Computed values

Sr2NiO4 (211) (space group Fd-3m, No. 227) was studied in DFT-r2SCAN, where its vacuum work function equals 4.57 eV.